DFT results

Task: estimate the LAK result for RuCo3Si8 [Cmmm].
Answer: average DOS within approximately ±0.4 eV of the Fermi level 0.367 states/eV per atom

Task: estimate the GGA-PBE result for CuNiZn2Al8 [P422].
Answer: average DOS within approximately ±0.4 eV of the Fermi level 0.304 states/eV per atom

Task: estimate the PBEsol+SOC result for Ta3Ga [No. 223].
Answer: average DOS within approximately ±0.4 eV of the Fermi level 1.205 states/eV per atom

Task: estimate the GGA-PBEsol result for MoVS4 [No. 187].
Answer: average DOS within approximately ±0.4 eV of the Fermi level 0.348 states/eV per atom, near-E_F spin polarization -12.19 % and largest atomic spin magnetic moment 0.431 μ_B

Q: What does SCAN give for the point defect Mn_{Fe} (4-fold site) in Fe5B2Si [No. 140] (10% Mn)?
A: The average DOS within approximately ±0.4 eV of the Fermi level is 0.568 states/eV per atom, the near-E_F spin polarization is -32.40 %, the M_tot per cell is 19.71 μ_B and the largest atomic spin magnetic moment is 2.391 μ_B.

Q: What does GGA-PBEsol give for the point defect As_{Se} in CuRh2Se4 [No. 141] (1 in 16)?
A: The average DOS within approximately ±0.4 eV of the Fermi level is 0.374 states/eV per atom.

Q: What does WC give for the point defect Pt_{Pd} (site 4 of 4) in Ba2Pd7Hg3O14 [No. 12] (1 in 7)?
A: The average DOS within approximately ±0.4 eV of the Fermi level is 0.211 states/eV per atom.

Task: estimate the GGA-PBEsol result for the point defect Al_{Co} (next to 3 Co, 4 Ge, 3 Ru and 1 Si) in Ru2Co5Ge2Si2 [No. 156] (20% Al).
Answer: average DOS within approximately ±0.4 eV of the Fermi level 0.849 states/eV per atom, near-E_F spin polarization -25.74 %, M_tot per cell 2.395 μ_B and largest atomic spin magnetic moment 1.130 μ_B

Task: estimate the PBE+D3(BJ) result for the point defect Pb_{Mg} in Mg2InSn [No. 65] (12.5% Pb) (remark: doubtful: the k-mesh, or the interpolation on it, may be too coarse).
Answer: average DOS within approximately ±0.4 eV of the Fermi level 0.415 states/eV per atom

Q: What does GGA-PBEsol give for rock-salt gadolinium antimonide?
A: The average DOS within approximately ±0.4 eV of the Fermi level is 0.333 states/eV per atom, the near-E_F spin polarization is -41.54 % and the largest atomic spin magnetic moment is 6.952 μ_B.

Task: estimate the GGA-PBEsol result for TiVRuC [No. 164].
Answer: average DOS within approximately ±0.4 eV of the Fermi level 0.690 states/eV per atom, Hill-averaged shear modulus G_H 75.62 GPa, VRH Young's modulus 205.8 GPa, single-crystal elastic constant C11 421.2 GPa, single-crystal elastic constant C12 163.3 GPa and single-crystal elastic constant C13 150.5 GPa

Task: estimate the DFT-LDA result for the point defect Sb_{Sn} (next to 4 Sn) in SiSn [No. 160] (1 in 16).
Answer: average DOS within approximately ±0.4 eV of the Fermi level 0.162 states/eV per atom

Task: estimate the GGA-PBEsol result for Ti3Zr3N4 [No. 8].
Answer: average DOS within approximately ±0.4 eV of the Fermi level 0.618 states/eV per atom

Q: What does r²SCAN give for the point defect Ge_{Si} in TiSi (titanium monosilicide) [No. 65] (25% Ge)?
A: The average DOS within approximately ±0.4 eV of the Fermi level is 0.567 states/eV per atom.

Task: estimate the GGA-PBE result for Rh (rhodium) [No. 225].
Answer: average DOS within approximately ±0.4 eV of the Fermi level 1.457 states/eV per atom

Task: estimate the GGA-PBE result for the point defect Cu_{Ni} in CrB-type nickel monoboride (1 in 12).
Answer: average DOS within approximately ±0.4 eV of the Fermi level 0.323 states/eV per atom

Task: estimate the r²SCAN result for Fe7Ni [Cmmm].
Answer: average DOS within approximately ±0.4 eV of the Fermi level 0.507 states/eV per atom, near-E_F spin polarization -42.77 % and largest atomic spin magnetic moment 2.832 μ_B

Task: estimate the DFT-LDA result for Bi substituting for Sn (site 1 of 2) in Au3Ag3Sn2 [P-6m2] (16.7% Bi) (remark: doubtful).
Answer: average DOS within approximately ±0.4 eV of the Fermi level 0.318 states/eV per atom

Q: What does r²SCAN give for Li substituting for Zn in β-brass (CuZn) [Pm-3m] (1 in 16)?
A: The average DOS within approximately ±0.4 eV of the Fermi level is 0.249 states/eV per atom.

Task: estimate the GGA-PBE result for Hf2Zr2CN3 [No. 164].
Answer: average DOS within approximately ±0.4 eV of the Fermi level 0.263 states/eV per atom

Q: What does DFT-LDA give for the point defect F_{N} in B1 zirconium nitride (1 in 16)?
A: The average DOS within approximately ±0.4 eV of the Fermi level is 0.330 states/eV per atom.

Q: What does GGA-PBEsol give for ScCuSi [No. 157]?
A: The average DOS within approximately ±0.4 eV of the Fermi level is 0.250 states/eV per atom.

Task: estimate the DFT-LDA result for the point defect Ge_{Si}^0 (next to 4 Ge) in Si3CGe2 [No. 156] (24-atom cell).
Answer: average DOS within approximately ±0.4 eV of the Fermi level 0.145 states/eV per atom

Q: What does GGA-PBE give for Ni2Zn3Si [No. 227] (remark: doubtful)?
A: The average DOS within approximately ±0.4 eV of the Fermi level is 0.317 states/eV per atom.

Task: estimate the GGA-PBE result for the point defect Ge_{Si} (6-fold site) in Ir2Si3 [No. 164] (1 in 18).
Answer: average DOS within approximately ±0.4 eV of the Fermi level 0.250 states/eV per atom

Task: estimate the r2SCAN+D3(BJ) result for the point defect Bi_{Hf} (site 3 of 3) in HfTiN2 [No. 5] (16.7% Bi).
Answer: average DOS within approximately ±0.4 eV of the Fermi level 0.406 states/eV per atom

Q: What does MS2 give for TaWMo2N4 [P2/m]?
A: The average DOS within approximately ±0.4 eV of the Fermi level is 0.424 states/eV per atom.

Task: estimate the optB88-vdW result for the point defect P_{C} (site 3 of 3) in Hf6C5 [No. 12] (1 in 15).
Answer: average DOS within approximately ±0.4 eV of the Fermi level 0.253 states/eV per atom

Q: What does GGA-PBE give for a neutral Hg interstitial in CsHg2 [Fd-3m] (24-atom cell) (remark: doubtful)?
A: The average DOS within approximately ±0.4 eV of the Fermi level is 0.656 states/eV per atom.

Q: What does GGA-PBE give for the point defect Sb_{Ir} in double perovskite Ba2CaIrO6 (1 in 4) (remark: not the ground state; doubtful)?
A: The average DOS within approximately ±0.4 eV of the Fermi level is 0.293 states/eV per atom, the M_tot per cell is 7.928 μ_B and the largest atomic spin magnetic moment is 1.322 μ_B.

Q: What does r²SCAN give for the point defect Pb_{In} (next to 3 As and 1 Sb) in In3AsSb2 [No. 156] (16.7% Pb)?
A: The average DOS within approximately ±0.4 eV of the Fermi level is 0.147 states/eV per atom.

Q: What does r2SCAN+rVV10 give for Cd substituting for Al (next to 6 Ni) in PtNi2CuAl6 [P3m1] (1 in 18)?
A: The average DOS within approximately ±0.4 eV of the Fermi level is 0.239 states/eV per atom.